DFT results

Calculations on TiSi (Cmmm) with MACE-MPA-0 (machine-learned potential) yield a frequency of the lowest Γ-point optical mode (negative values denote imaginary frequencies) of 147.7 cm⁻¹.

With r²SCAN, we obtain for tetragonal Mo$_{4}$WC$_{3}$ (I4/mcm, no. 140) a crystal density of 10.75 g/cm³, an average distance from each atom to its closest neighbor of 2.273 Å, a cell length a of 8.507 Å, a lattice parameter c of 5.155 Å and a mean C-site bond distance (CN = 10) of 2.478 Å.

With GGA-PBEsol, we obtain for trigonal Al$_{5}$Ag$_{4}$Ni (P3m1, no. 156) (-1% (0001) biaxial strain) an average volume per atom of 15.3 Å^3/atom.

With GGA-PBEsol, we obtain for Fe3IrN (Pm-3m) an electronic density of states near the Fermi level (within about 0.2 eV) of 1.048 states/eV per atom, a spin polarization ratio near the Fermi energy of -16.22 % and a maximum site-projected spin moment of 2.183 Bohr magnetons.